First-principles data

As measured, SiO2 (amorphous) has an ionisation energy of 9.4 eV. HSE06@PBE predicts that a (110) slab of stishovite (silica) [P4_2/mnm] (slab thickness = 11.9 Å) has a VBM depth below vacuum of 9.33 eV. Measurements on PbTe (Fm-3m) find an ionisation energy of 5 eV (photoemission threshold). HSEsol gives a B1 lead telluride(001) slab (slab thickness = 9.7 Å) a VBM depth below vacuum of 4.86 eV.